diamond-cubic germanium, complex formed by a substitutional S impurity and a substitutional S impurity (SGe–SGe), lowest-energy structure taken separately for each charge | r2SCAN meta-GGA | lowest principal value of the elastic dipole (positive if it expands the crystal) (charge +2, Fermi level at the valence band top) -3.1 eV | middle principal value of the elastic dipole (positive if it expands the crystal) (charge +2, Fermi level at the valence band top) -3.1 eV | highest principal value of the elastic dipole (positive if it expands the crystal) (charge +2, Fermi level at the valence band top) 14.3 eV
cubic Sc2O3 (Ia-3), interstitial In, in the lowest form on its migration path | HSE06 hybrid DFT (remark: a rival form or path lies close; not checked against measurements) | lowest principal value of the elastic dipole (positive if it expands the crystal) (charge +1, Fermi level at the valence band top) 19.9 eV | middle principal value of the elastic dipole (positive if it expands the crystal) (charge +1, Fermi level at the valence band top) 19.9 eV | highest principal value of the elastic dipole (positive if it expands the crystal) (charge +1, Fermi level at the valence band top) 22.9 eV
rhombohedral LAO (#167), substitutional Ni impurity at the Al site (NiAl), lowest-energy structure taken separately for each charge | DD-r²SCAN (remark: rough, as the host's stress is far from linear; not checked against measurements) | lowest principal value of the elastic dipole (positive if it expands the crystal) (charge +1, Fermi level at the valence band top) -1.8 eV | middle principal value of the elastic dipole (positive if it expands the crystal) (charge +1, Fermi level at the valence band top) -1.3 eV | highest principal value of the elastic dipole (positive if it expands the crystal) (charge +1, Fermi level at the valence band top) -1.3 eV
theta-aluminum oxide, interstitial Ga (Ga_i), minimum-energy geometry along the jump path | GGA-PBEsol (remark: a rival form or path lies close; not checked against measurements) | lowest principal value of the elastic dipole (positive if it expands the crystal) (charge +3, Fermi level at the valence band top) 8.0 eV | middle principal value of the elastic dipole (positive if it expands the crystal) (charge +3, Fermi level at the valence band top) 19.1 eV | highest principal value of the elastic dipole (positive if it expands the crystal) (charge +3, Fermi level at the valence band top) 24.4 eV
monoclinic ZrO2 (P21/c), Ge on Zr's site next to Ti on Zr's site, in its lowest form at each charge | HSE06 hybrid DFT (remark: not checked against measurements) | lowest principal value of the elastic dipole (positive if it expands the crystal) (charge -2, Fermi level at the valence band top) -0.8 eV | middle principal value of the elastic dipole (positive if it expands the crystal) (charge -2, Fermi level at the valence band top) 1.9 eV | highest principal value of the elastic dipole (positive if it expands the crystal) (charge -2, Fermi level at the valence band top) 10.5 eV
4H-SiC (P63mc), Be on Si's site next to interstitial H, in its lowest form at each charge | r2SCAN meta-GGA (remark: not checked against measurements) | lowest principal value of the elastic dipole (positive if it expands the crystal) (charge 0) -4.5 eV | middle principal value of the elastic dipole (positive if it expands the crystal) (charge 0) 3.4 eV | highest principal value of the elastic dipole (positive if it expands the crystal) (charge 0) 12.4 eV
wurtzite gallium(III) nitride (#186), complex formed by a substitutional Li impurity at the Ga site and a substitutional Sn impurity at the Ga site (LiGa–SnGa), lowest-energy structure taken separately for each charge | DD-r²SCAN (remark: not checked against measurements) | lowest principal value of the elastic dipole (positive if it expands the crystal) (charge -1, Fermi level at the valence band top) 8.1 eV | middle principal value of the elastic dipole (positive if it expands the crystal) (charge -1, Fermi level at the valence band top) 9.0 eV | highest principal value of the elastic dipole (positive if it expands the crystal) (charge -1, Fermi level at the valence band top) 9.6 eV
alpha-quartz silicon dioxide (#154), complex formed by a substitutional S impurity at the O site and an O vacancy (SO–VO), lowest-energy structure taken separately for each charge | HSE06 hybrid DFT (remark: not checked against measurements) | lowest principal value of the elastic dipole (positive if it expands the crystal) (charge 0) -7.8 eV | middle principal value of the elastic dipole (positive if it expands the crystal) (charge 0) 2.3 eV | highest principal value of the elastic dipole (positive if it expands the crystal) (charge 0) 11.5 eV
HfO2 (Pca21), Sc on Hf's site next to Si on Hf's site, in its lowest form at each charge | r2SCAN meta-GGA (remark: the pair may not be bound; not checked against measurements) | lowest principal value of the elastic dipole (positive if it expands the crystal) (charge -3, Fermi level at the valence band top) 9.9 eV | middle principal value of the elastic dipole (positive if it expands the crystal) (charge -3, Fermi level at the valence band top) 12.3 eV | highest principal value of the elastic dipole (positive if it expands the crystal) (charge -3, Fermi level at the valence band top) 22.0 eV
zircon-type hafnium orthosilicate, interstitial S (S_i), minimum-energy geometry along the jump path | HSE06 hybrid DFT (remark: not checked against measurements) | lowest principal value of the elastic dipole (positive if it expands the crystal) (charge +2, Fermi level at the valence band top) 3.8 eV | middle principal value of the elastic dipole (positive if it expands the crystal) (charge +2, Fermi level at the valence band top) 17.9 eV | highest principal value of the elastic dipole (positive if it expands the crystal) (charge +2, Fermi level at the valence band top) 31.6 eV
bixbyite indium(III) oxide (#206), complex formed by a substitutional Mo impurity at the In site and an In vacancy (MoIn–VIn), lowest-energy structure taken separately for each charge | DD-r²SCAN (remark: not checked against measurements) | lowest principal value of the elastic dipole (positive if it expands the crystal) (charge 0) -3.3 eV | middle principal value of the elastic dipole (positive if it expands the crystal) (charge 0) 0.2 eV | highest principal value of the elastic dipole (positive if it expands the crystal) (charge 0) 2.3 eV
rutile stannic oxide (#136), interstitial vanadium, minimum-energy geometry along the jump path | r2SCAN meta-GGA (remark: the supercell may bias an open shell's anisotropy; not checked against measurements) | lowest principal value of the elastic dipole (positive if it expands the crystal) (charge +3, Fermi level at the valence band top) 7.6 eV | middle principal value of the elastic dipole (positive if it expands the crystal) (charge +3, Fermi level at the valence band top) 9.5 eV | highest principal value of the elastic dipole (positive if it expands the crystal) (charge +3, Fermi level at the valence band top) 19.1 eV